Simulation summary

We ran PBEsol on Hf₃ZrMo₂N₆ (R3, No. 146) and found that its density of states within about 0.4 eV of the Fermi level is 0.428 states/eV per atom.
When a (112̄0)-oriented NaBiSeTe surface (R3m, No. 160) (8.7 Å slab) is calculated with PBE, the surface energy is 0.29 J/m².
When Ga4AlAs5 (Cm) is calculated with PBE0@PBE, the theoretical smallest direct gap is 1.675 eV. When Al0.2Ga0.8As (alloy, F-43m) is measured, the band gap is 1.7 eV (film, host layers of quantum well solar cell).
When a (110)-oriented Ni surface (18.4 Å slab) is calculated with PBEsol, the work function is 4.64 eV. Experimentally, it has a work function of 5.04 eV (fcc, single crystal, (110) face, photoemission).
We ran PBEsol on the (11-20) surface of In2GaSbAs2 (P3m1) (4.3 Å film) and found that its electron affinity is 3.73 eV.
We ran HSE06 on the (010) surface of Mg3ZnO4 (C2/m) (7.5 Å film) and found that its electron affinity is 2.78 eV.
We ran SevenNet-0 (machine-learned potential) on TiSnS4 (Imma) and found that its shear modulus (Hill average) is 17.41 GPa, its Young's modulus (Hill average) is 45.03 GPa, its Poisson's ratio (Hill average) is 0.293, its longitudinal speed of sound in a polycrystal is 4.032 km/s, its transverse speed of sound in a polycrystal is 2.182 km/s and its elastic Debye temperature is 257.5 K.
We ran PBEsol on a (112̄0)-cut slab of AuAg (around 7 angstroms thick, outermost silver swapped out for copper) and found that its work function is 4.94 eV.
We ran r2SCAN on neutral V_Ti in Hf₂TiC₃ (P3̄m1, No. 164) (24-atom cell, μ_i = μ_i(pure element)) and found that its formation energy is 9.55 eV.
We ran PBE on a (110) film of YCu (about 7 Å thick) and found that its lattice constant a is 3.481 Å, its lattice constant b is 4.923 Å, its mean distance to the nearest neighbour is 2.930 Å and its height between the outermost atoms is 4.915 Å.
When a (010)-oriented CoNiGeSi surface (Pmc2₁, No. 26) (5.8 Å slab) is calculated with PBEsol, the work function is 4.39 eV.
We ran PET-OMat-S (machine-learned potential) on neutral Ta_Ge in Ta₂SiGe (Pmm2, No. 25) (32-atom cell, μ_i = μ_i(pure element)) and found that its formation energy is 0.81 eV.
We ran r2SCAN on LaYGeO₅ (Pc, No. 7) and found that its lattice constant a is 9.385 Å, its lattice constant b is 7.227 Å and its lattice constant c is 6.952 Å.
We ran r2SCAN on BaSr₂Sn₃O₉ (P3̄m1, No. 164) (remark: doubtful: the cell and its end members may not have kept one structure) and found that its energy of mixing from BaSnO3 and SrSnO3 in the Pm-3m structure is 1.519 meV/atom.
When the (110) surface of HfTiSi4 (F222) (4.2 Å film) is calculated with PBE (remark: doubtful), the density of states within about 0.2 eV of the Fermi level is 0.432 states/eV per atom.
We ran HSE06@PBE on a (101̄0)-oriented wurtzite AlP surface (16.7 Å slab) and found that its ionization energy is 6.16 eV.
We ran PBEsol on a (112̄0)-oriented 3R-AgInO₂ surface (4.9 Å slab) and found that its electron affinity is 4.49 eV.
When Y2ScInN4 (R-3m) is calculated with PET-OMAD-S (machine-learned potential), the volume is 13.0 Å³ per atom.
When Ti₂CrMo₃N₆ (P3̄1m, No. 162) is calculated with AM05 (remark: doubtful: it includes the strain energy of another functional's geometry), the energy of mixing from CrMoN2 and TiMoN2 in the P-3m1 structure is -27.21 meV/atom.
We ran HSEsol on a two-dimensional crystal of Cd₂SbPS₆ (Cm, No. 8) (2 monolayers) (remark: doubtful) and found that its ionization energy is 6.66 eV.
When a two-dimensional crystal of 1T-SnSe₂ (5 monolayers) is calculated with HSE06@PBE, the ionization energy is 6.26 eV.
When Ca₃La₃Pb₂ (R3̄m, No. 166) is calculated with SevenNet-l3i5 (machine-learned potential), the volume is 33.3 Å³ per atom.
When a (010)-oriented marcasite-type OsP₂ surface (5.9 Å slab) is calculated with PBE (remark: doubtful: it includes the strain energy of another functional's geometry), the surface energy is 1.83 J/m².
When neutral V_O in MgSn₃O₄ (I4mm, No. 107) (32-atom cell, μ_i = μ_i(pure element)) is calculated with r2SCAN+rVV10 (remark: doubtful: it includes the strain energy of another functional's geometry), the formation energy is 4.92 eV.
We ran PET-OMat-S (machine-learned potential) on a neutral In vacancy in InAlCTe (R3m) (28-atom cell, from the pure elements) and found that its formation energy is 4.00 eV.
When a (001)-oriented Ti₃CN₂ surface (I4/mmm, No. 139) (12.7 Å slab) is calculated with r2SCAN, the work function is 2.88 eV.
We ran HSE06 on neutral Te_Sn in SnSb₂Te₄ (R3̄m, No. 166) (supercell of 28 atoms) (remark: doubtful: the moment doesn't fit the electron count, so bands are partly filled on this k-mesh) and found that its theoretical gap between filled and empty levels is 0.000 eV, its net spin moment of the cell is 0.748 μB and its largest spin moment on one atom is 0.188 μB.
We ran PBEsol on a (112̄0)-oriented Rb₄PtPdC₄ surface (P3̄m1, No. 164) (10.7 Å slab) and found that its mean distance to the nearest neighbour is 2.076 Å, its distance between the film's outermost nuclei is 8.139 Å and its shortest distance between two atoms is 1.271 Å.
When SnSiGe2 (P-4m2) is calculated with revPBE (remark: doubtful: it includes the strain energy of another functional's geometry), the energy of mixing from SiGe and SnGe in the F-43m structure is 47.84 meV/atom.
We ran LDA on WMoO₆ (Pmn2₁, No. 31) (remark: doubtful: it includes the strain energy of another functional's geometry) and found that its formation energy is -2.33 eV per atom.
When the (010) surface of ZrTiNbN3 (Imm2) (4.4 Å film) is calculated with PBEsol, the surface energy is 1.50 J/m².
When neutral V_Ga in GaAlN₂ (Pmc2₁, No. 26) (32-atom cell, μ_i = μ_i(pure element)) is calculated with PBE, the formation energy is 7.06 eV.